Computed values

CdTeMoO6 (P-42_1m), two-dimensional (2D) nanosheet, 1 layer by TPSS -> ionisation energy 8.11 eV
Zr3PtSeS7, sheet by PBE -> ionisation energy 6.17 eV